DFT results

* a-InGaZnO$_{4}$ (cooling rate 3 K/ps), O atom (bonded to 2 In and 2 Zn; 3.64 Å from the defect) at interstitial H (charge -1; as H on metal; nearest metals In at 1.9 Å, In at 2.0 Å, Ga at 2.7 Å, Ga at 2.8 Å and Zn at 3.0 Å): HSE06 on r2SCAN geometries (remark: such values missed their lab check; a learned potential made the glass; usually not the lowest form at this charge) ¹⁷O QCC (C_Q) 3.98 MHz